Computed values

PBEsol on rescaled r2SCAN geometries run on elemental ruthenium (Ru) [P6₃/mmc, #194], pair of substitutional silicon (replacing ruthenium) and interstitial hydrogen atoms, supercell of 96 sites, pair distance 2.14 Å, 4 shared host neighbours, H with 5 neighbouring Ru (remark: not checked against measurements) finished: E_bind (> 0 attractive, < 0 repulsive) = -0.225 eV